## K$_3$BiO$_4$ (P$\bar{1}$)
GGA-PBE results
theoretical density: 4.06 g cm⁻³
E$_{compound}$ − E$_{competing}$ phases: -47 meV atom⁻¹
cohesive energy E$_c$: 3.50 eV per atom